Calculated properties

| Compound | Space group | Theory | Result |
|---|---|---|---|
| TaCuZn2 | P4/mmm | r2SCAN | elastic constant C11 259 GPa; elastic constant C12 92.7 GPa; elastic constant C13 126 GPa; elastic constant C33 180 GPa; elastic constant C44 116 GPa; elastic constant C66 48.4 GPa |
| CoSi2 | Cmce | r2SCAN | elastic constant C11 336 GPa; elastic constant C12 131 GPa; elastic constant C13 130 GPa; elastic constant C22 339 GPa; elastic constant C23 125 GPa; elastic constant C33 339 GPa |
| Ba2Hf7O16 | R-3, #148 | r2SCAN | elastic constant C11 298 GPa; elastic constant C12 152 GPa; elastic constant C13 128 GPa; elastic constant C33 360 GPa; elastic constant C44 103 GPa; elastic constant C14 1.6 GPa |
| RhSeF | C2/m, #12 | r²SCAN+rVV10 | elastic constant C46 -5.5 GPa |